Calculated properties

vacancy on the Ga site near the interface of SiO2 on both polar surfaces of Al0.25Ga0.75N, 5.8 Å into the Al0.25Ga0.75N from interface 1, the metal face, (0001), of Al0.25Ga0.75N against SiO2, at a site bonded to 4 N, Fermi level at the VBM of Al0.25Ga0.75N, against α-Ga | HSE (remark: one site in one model; the defect moves or rebonds away from this site; not converged with the cell's size; an unsure charge correction; a hybrid's energy for a metal is a doubtful reference; not checked against measurements) | E_form(q = +4): 4.39 eV
SiO2(101) (α-cristobalite, 4.9 single silanols/nm²), band of the O-H stretch of OH bonded to Si (one mode per cell) at the reacting site after the step O-HfCl3* + H2 → O-HfHCl2* + HCl (earlier: HfCl4 binds at O-H and loses Cl as HCl), 1.6 nm² cell | rev-vdW-DF2 (remark: the product may have lower forms) | d_avg of the bonds involved in the stretching mode: 0.973 Å
periclase (MgO), Na at the Mg position neighboring Na at the Mg position, charge -1, spin 1/2, about C2v symmetry, nucleus: O with 4 Mg at 2.00 to 2.07 Å and 2 Na at 2.21 Å, 3.37 Å from the atom with the most spin | DD-PBE0 on HSE06 geometries (remark: HSE06, which gave the structure, may spread the hole too far) | ¹⁷O A_iso: -1.95 MHz | anisotropic part b of the ¹⁷O hyperfine interaction (A∥ = a_iso + 2b): -3.15 MHz | ¹⁷O NQCC: -1.00 MHz | spin-up minus spin-down electron count in the atom's Voronoi cell: 0.017 electrons
hydroxylated β-Ga2O3(010) (5.8 terminal OH/nm², 5.8 bridging OH/nm²), Ga atom (in C2H6GaO3; bonded to O and C, and to 2 O of the surface) of the adsorbed product of the step O-GaMe2* + O3 → O-GaMe(OOOMe)* (earlier: GaMe3 binds at O-H and loses Me as CH4), coverage 0.73 per nm² | HSE06 ΔSCF on r2SCAN+rVV10 geometries (remark: not checked against measurements; the product may have lower forms) | Ga 2p3/2 binding energy minus that of Ga bonded to 3 C in gaseous trimethylgallium: -0.06 eV
Al(CH3)_ads + H_ads → Al_ads + CH4_ads on aluminum-terminated NiAl(100) | rev-vdW-DF2 (remark: this method puts whole depositions too far uphill) | ΔE_r (each adsorbed species calculated separately): 0.44 eV
V_O near the Al2O3/In0.5Ga0.5As(110) interface, 0.8 Å into the amorphous Al2O3 from interface 2, the lower (110) face of In0.5Ga0.5As against Al2O3, at a site bonded to 2 Al + 1 Ga | r²SCAN (remark: one site in one model; shallow levels aren't counted; includes a wider rearrangement of the stack) | thermodynamically stable charge state for all Fermi levels in the In0.5Ga0.5As gap: 0.00 e
fluorinated bixbyite In2O3(111), with 3.4 F per nm², ligand transfer F* + AlCl(CH3)2 → CH3* + AlFCl(CH3), which hands CH3 to a top In atom (originally bonded to 3 O and 3 F; already with 1 CH3 in place of as many F), 1.78 nm² cell | rev-vdW-DF2//r2SCAN+rVV10 (remark: not checked against measurements; the ligand ends on another atom) | overall reaction energy, separated reactants to separated products: -0.40 eV
amorphous Ga-Zn oxide (Ga:Zn = 1:5), Ga atom (bonded to 5 O; to 4 O without the defect; 3.72 Å from the defect) at an O vacancy holding two H (charge 0; as two H on metals; the missing O was bonded to 1 Ga and 3 Zn; nearest metals Zn at 1.6 Å, Ga at 2.0 Å, Zn at 2.2 Å, Zn at 2.3 Å and Ga at 3.3 Å) | LAK on r2SCAN geometries (remark: such values missed their lab check; a learned potential made the glass) | ⁷¹Ga C_Q: 8.3 MHz
reaction SiH3CH3* → CH3* + SiH3* on Si-terminated CoSi2(111) precovered with 5.4 CH3 per nm², 1.12 nm² cell | rev-vdW-DF2 (remark: this method missed its lab check on clean surfaces' barriers; the surface itself rearranges) | activation energy from the adsorbed reactant: 1.81 eV | E_TS relative to the gas-phase reactant: 1.48 eV
pristine GaAs(110), surface Ga atom (bonded to 3 As, and to N of the adsorbate; 0.4 Å below the adsorbate-free surface's top heavy atom) beside intact adsorbed N2H4, coverage 0.74 per nm² | HSE06 ΔSCF on r2SCAN+rVV10 geometries (remark: its lab check passed, but had no case like this) | ΔBE(Ga 2p3/2) vs. the substrate peak: 0.05 eV
amorphous In-Zn mixed oxide with a molar In-to-Zn ratio of 1:1, O atom (neighbours Zn at 1.95 Å (which has 4 O), In at 2.09 Å (5 O), In at 2.16 Å (6 O), In at 2.23 Å (5 O); 2.56 Å from the defect) at an O vacancy holding one H (charge +1; as H on metal; the missing O was bonded to 3 In and 1 Zn; nearest metals Zn at 1.8 Å, In at 2.2 Å, In at 2.3 Å, In at 2.8 Å and In at 2.9 Å) | HSE06 on r2SCAN geometries (remark: such values missed their lab check; a learned potential made the glass) | electric quadrupole coupling constant C_Q of the O-17 nucleus: -1.94 MHz | asymmetry parameter of the nuclear quadrupole interaction: 0.82
loss of one Cl atom from adsorbed AlCl3F to the Al/Ru-terminated RuAl(110) surface, leaving AlCl2F* and Cl* | harmonic transition-state theory on rev-vdW-DF2 (remark: this method missed its lab check on barriers) | log10(k_f/s⁻¹) at 200 °C: 10.8 | log10(k_f/s⁻¹) at 300 °C: 11.2 | log10(k_f/s⁻¹) at 400 °C: 11.4 | log10(k_rev/s⁻¹) at 300 °C, per site at unit coverages: 7.0